{"compound": "K2LaO6I", "space_group": "Fm-3m, #225", "method": "r²SCAN", "E_f [eV atom⁻¹]": -1.9}
{"compound": "TaNi4Ga", "space_group": "C2/m, #12", "method": "PET-OMat-S (machine-learned potential)", "E_f [eV atom⁻¹]": -0.3}
{"compound": "Sr4As2Te", "space_group": "Fd-3m, #227", "method": "r2SCAN+D4", "E_f [eV atom⁻¹]": -1.5}
{"compound": "Mo3WPt8", "space_group": "C2/m", "method": "TM", "remark": "doubtful: it includes the strain energy of another functional's geometry", "E_f [eV atom⁻¹]": -0.4}
{"compound": "BeZnCd2SeTe3", "space_group": "Cm", "method": "PBEsol", "E_f [eV atom⁻¹]": -0.4}
{"compound": "Bi4SiGeO10", "space_group": "Cm, #8", "method": "MACE-MPA-0 (machine-learned potential)", "E_f [eV atom⁻¹]": -1.8}
{"compound": "ordered In0.25Ga0.75Se", "space_group": "P2/m, #10", "method": "PET-MAD-S 1.6+D3(BJ) (machine-learned potential)", "E_f [eV atom⁻¹]": -0.7}
{"compound": "Au5CuBi4", "space_group": "I4", "method": "HSE06", "remark": "doubtful: it includes the strain energy of another functional's geometry", "E_f [eV atom⁻¹]": 0.0}
{"compound": "Ta4Ir", "space_group": "I4/m, #87", "method": "optB86b-vdW", "remark": "doubtful: it includes the strain energy of another functional's geometry", "E_f [eV atom⁻¹]": -0.3}
{"compound": "kotulskite (PdTe)", "space_group": "P6_3/mmc, #194", "method": "LDA", "remark": "doubtful: it includes the strain energy of another functional's geometry", "E_f [eV atom⁻¹]": -0.3, "experiment": "formation enthalpy = -39 kJ/mol (298 K)"}
{"compound": "LaBrI2", "space_group": "Cmcm, #63", "method": "LDA", "remark": "doubtful: it includes the strain energy of another functional's geometry", "E_f [eV atom⁻¹]": -2.1}
{"compound": "Fe4PtNi", "space_group": "Pmmm", "method": "r²SCAN", "remark": "doubtful: it relaxed to a cell whose proportions differ from the given one's by over 8%", "E_f [eV atom⁻¹]": -0.1}
{"compound": "Sr3PtAl3Sn2", "space_group": "P-62m, #189", "method": "LDA", "remark": "doubtful: it includes the strain energy of another functional's geometry", "E_f [eV atom⁻¹]": -0.6}
{"compound": "Pb2Ca2SbBiS", "space_group": "I4mm, #107", "method": "LDA", "E_f [eV atom⁻¹]": -0.7}
{"compound": "ordered PbS0.5Se0.5", "space_group": "I4_1/amd, #141", "method": "r²SCAN", "E_f [eV atom⁻¹]": -0.7}
{"compound": "PtNi2Si3", "space_group": "R3m", "method": "MS0", "remark": "doubtful: it includes the strain energy of another functional's geometry", "E_f [eV atom⁻¹]": -0.3}
{"compound": "Ag2ZnF5", "space_group": "Cmcm, #63", "method": "PBEsol", "E_f [eV atom⁻¹]": -1.4}
{"compound": "TaNi2P2", "space_group": "P-3m1, #164", "method": "optB86b-vdW", "remark": "doubtful: it includes the strain energy of another functional's geometry", "E_f [eV atom⁻¹]": -0.6}
{"compound": "LaCe3Co2Ni2N2", "space_group": "Fmmm, #69", "method": "SevenNet-l3i5 (machine-learned potential)", "E_f [eV atom⁻¹]": -0.6}
{"compound": "LuAuSi", "space_group": "P-6m2", "method": "PET-MAD-S 1.6 (machine-learned potential)", "remark": "doubtful: it relaxed to a cell whose proportions differ from the given one's by over 8%", "E_f [eV atom⁻¹]": -0.8}
{"compound": "W4C3Si", "space_group": "P6_3/mmc, #194", "method": "r²SCAN", "E_f [eV atom⁻¹]": 0.2}
{"compound": "VTe2H", "space_group": "R3m, #160", "method": "r2SCAN+D3(BJ)", "E_f [eV atom⁻¹]": -0.3}
{"compound": "Li2MgSnSe3S", "space_group": "Pc", "method": "r²SCAN", "E_f [eV atom⁻¹]": -1.1}
{"compound": "Ge2Si2C", "space_group": "Imm2, #44", "method": "r²SCAN", "E_f [eV atom⁻¹]": 0.4}
{"compound": "RuFeRhGa", "space_group": "F-43m, #216", "method": "SevenNet-0 (machine-learned potential)", "E_f [eV atom⁻¹]": -0.3}
{"compound": "ordered Mg0.5Cd0.5S", "space_group": "Cm, #8", "method": "HSE06", "E_f [eV atom⁻¹]": -1.1}
{"compound": "Zr3TiMo4Ge4", "space_group": "Pm, #6", "method": "mBEEF", "remark": "doubtful: it includes the strain energy of another functional's geometry", "E_f [eV atom⁻¹]": -0.6}
{"compound": "In3Bi3Te2Se4", "space_group": "P1, #1", "method": "GAM", "E_f [eV atom⁻¹]": -0.2}
{"compound": "TaPdZn2", "space_group": "P4/mmm, #123", "method": "r2SCAN+SOC", "E_f [eV atom⁻¹]": -0.3}
{"compound": "LaCeCuO4", "space_group": "Cmcm, #63", "method": "MACE-MPA-0 (machine-learned potential)", "E_f [eV atom⁻¹]": -2.9}
{"compound": "Hf3TiPt6", "space_group": "Amm2", "method": "LDA", "remark": "doubtful: it includes the strain energy of another functional's geometry", "E_f [eV atom⁻¹]": -1.1}
{"compound": "ScGeSe", "space_group": "P4/nmm, #129", "method": "MACE-MPA-0 (machine-learned potential)", "E_f [eV atom⁻¹]": -1.1}